DFT results

Mo(CO)6 adsorbed on (112)-oriented, Si-terminated tetragonal MoSi2 after predeposition of 15.7 Si atoms per nm², 1.65 nm² surface supercell
functional: r2SCAN+rVV10//rev-vdW-DF2
remark: the same calculation in rev-vdW-DF2 missed its lab check on clean surfaces; the surface itself rearranges; the layer rearranges into a lower form than its reference; the search may have missed a lower arrangement of the layer; the layer is metastable
surface binding energy of the adsorbate, Eb (negative if bound): -1.09 eV